We ran HSE06 on a substitutional chlorine impurity (Cl_O) in amorphous In-Ga-Zn-O of composition In:Ga:Zn = 4:1:1 (O site with original O–In bond lengths of 2.13, 2.18, 2.26 and 2.32 Å, EF at the CBM, referenced to ½Cl2 and ½O2) (remark: a learned potential made the glass; not checked against measurements; one site in one model; may include the glass's own relaxation) and found that its charged-state formation energy (q = +1) is 1.92 eV.

When the gas-phase dissociative electron attachment e⁻ + AlCl2(hfac) → AlCl2⁻ + hfac (hfac: hexafluoroacetylacetonato) is calculated with ωB97M-V//ωB97X-D3(BJ) (remark: not checked against measurements), the thermodynamic threshold energy at 0 K is 3.52 eV.